According to PBEsol ΔSCF on r2SCAN+rVV10 geometries, a Cl atom (in ClH2Si; bonded to Si, and to Ti of the surface) of reacted SiH2Cl2 (split into ClH2Si (on O and Ti) and Cl (on Ti)) on clean anatase TiO2(101) surface (adsorption density 0.86 nm⁻²) (remark: its lab check passed, but had no case like this; other products may be lower) has a core-level Cl 2p3/2 binding energy (from the vacuum level of the adsorbate-free surface, calibrated to one measured line) of 204.95 eV.

At the r2SCAN level, cleavage through a sheet of Ge on Si sites in the (111) plane of Si (space group Fd-3m) (7.8 Ge per nm² or 1 per primitive cell of the plane, neutral cell, cut between atomic planes 2.36 Å apart, with Ge in the crystal before cleaving) (remark: on a k-mesh that may miss the band edges) shows a calculated band gap (with any defect levels) of 0.74 eV.

According to r2SCAN with HSE06 band edges + a polaron self-interaction correction, substitutional Hf on the In site in ordered In0.5Al0.5P (space group P-4m2, tetragonal) (remark: this method missed its lab check on levels) has a zero phonon line (hole capture at charge 0) of 1.67 eV, a relaxation energy (hole capture at charge 0) of 0.13 eV and an emission width at 300 K (hole capture at charge 0) of 0.19 eV.

At the RPBE on r2SCAN geometries level, dissolved Zr in RuTi (space group Pm-3m) (rich limits set by the pure elements or spontaneous vacancies, ignoring other compounds) (remark: the same calculation in r2SCAN missed its lab check; may not be converged with the cell's size; this route is in doubt) shows an equilibrium activation energy of diffusion by Ru vacancies, from its most stable site (Ru-rich) of 9.79 eV and an equilibrium activation energy of diffusion by Ru vacancies, from its most stable site (Ti-rich) of 5.35 eV.